Computed values

a-InGaZnO<sub>4</sub> (low density, 4.75 g/cc), O atom (bonded to 2 Ga and 1 Zn; 2.99 Å from the defect) at an O vacancy holding one H (charge -1; as H on metal; the missing O was bonded to 1 In, 1 Ga and 1 Zn; nearest metals In at 2.0 Å, Zn at 2.0 Å, Ga at 2.0 Å, Ga at 3.0 Å and Zn at 3.7 Å)
functional: r²SCAN
remark: not checked against measurements; a learned potential made the glass; it may ionize in a larger cell; metals trap two of the electrons, and in HSE06 such forms are almost never as stable as charge +1; without the cell's charged background, about 0.2 eV higher per unit of positive charge; with the core hole its sign may differ
initial-state O 1s binding energy relative to the average for oxygen in the defect-free film: 0.17 eV
defect-induced initial-state shift in the O 1s binding energy of the same atom: -0.07 eV